Simulation summary

Task: estimate the DFT (r2SCAN) result for ScAg4 (I4/m).
Answer: distance between nearest silver atoms 2.91 Å and dNN(Sc–Ag) 2.92 Å

Task: estimate the DFT (r2SCAN) result for Ba2Zn3Ga4Sn (P-4m2).
Answer: ⟨V_Bader⟩(Ba) 26.4 Å³, ⟨V_Bader⟩(Zn) 19.7 Å³, ⟨V_Bader⟩(Ga) 22.4 Å³ and ⟨V_Bader⟩(Sn) 27.5 Å³

Task: estimate the r2SCAN+rVV10 result for Na3Bi2UTe6 (C2/m).
Answer: electron effective mass m* 0.70 m_0

Q: What does DFT (r2SCAN) give for Gd6MoO12 (R-3)?
A: The bulk-to-shear modulus ratio is 2.23, the speed of longitudinal sound waves is 5.58 km s⁻¹, the shear wave velocity is 2.95 km s⁻¹, the mean sound velocity vm is 3.30 km s⁻¹, the Debye characteristic temperature is 407 K and the minimal lattice thermal conductivity (k_min) is 1.1 W/mK.

Q: What does DFT (r2SCAN) give for Ba3Ru2TaO9 (P63/mmc)?
A: The worst-axis resistivity scaling figure of merit ρ0 × λ is 138 ×10⁻¹⁶ Ω m² and the spin polarisation of the current is -96 %.

Task: estimate the r2SCAN+rVV10 result for PbCdSn2Br8 (P2/m).
Answer: ⟨V_Bader⟩(Pb) 25.5 Å³, ⟨V_Bader⟩(Cd) 17.3 Å³, ⟨V_Bader⟩(Sn) 23.5 Å³ and ⟨V_Bader⟩(Br) 38.3 Å³

Q: What does DFT (r2SCAN) give for HfTi2Ni3PdAs4 (Pm)?
A: The compression modulus is 146 GPa.

Task: estimate the DFT (r2SCAN) result for Mg6AuZn2 (P-3m1).
Answer: reflectance at 450 nm 84 %, reflectance at 550 nm 83 %, reflectance at 633 nm 86 % and reflectance at 650 nm 86 %

Task: estimate the DFT (r2SCAN) result for CoV3S6 (P6322).
Answer: dNN(V–S) 2.34 Å and dNN(Co–S) 2.36 Å

Task: estimate the r2SCAN+rVV10 result for C4H8Cl3GaO (P21/m).
Answer: average partial charge on gallium by Bader partitioning 1.72 e, average partial charge on hydrogen by Bader partitioning 0.06 e, average partial charge on carbon by Bader partitioning 0.19 e, average partial charge on oxygen by Bader partitioning -1.12 e and average partial charge on chlorine by Bader partitioning -0.60 e

Task: estimate the r2SCAN+rVV10 result for C7H7BrO2 (P21).
Answer: Br 4p PDOS per atom integrated over occupied states 5.1 and mean energy of the filled bromine 4p states measured from the valence band edge -1.42 eV

Task: estimate the DFT (r2SCAN) result for Ti3VPd (Ima2).
Answer: θCW 21 K

Q: What does DFT (r2SCAN) give for NiRhIrPd (P4mm)?
A: The density of states at the Fermi energy including spin-orbit interaction is 1.05 per eV per atom.

Q: What does DFT (r2SCAN) give for Ca10(O2)(PO4)6 (P-3)?
A: The P 3p PDOS per atom integrated over occupied states is 1.0, the mean energy of the filled phosphorus 3p states measured from the valence band edge is -5.98 eV, the O 2p PDOS per atom integrated over occupied states is 5.1 and the mean energy of the filled oxygen 2p states measured from the valence band edge is -3.60 eV.

Task: estimate the DFT (r2SCAN) result for Y4Ir3Ga16 (P4/mmm).
Answer: ΔHf -0.67 eV per atom

Task: estimate the DFT (r2SCAN) result for LaTa2O5N (P21).
Answer: E_hull 26 meV/atom, atomization energy per atom 7.36 eV per atom, density 8.37 g/cm³ and E_form (SOC) -3.045 eV per atom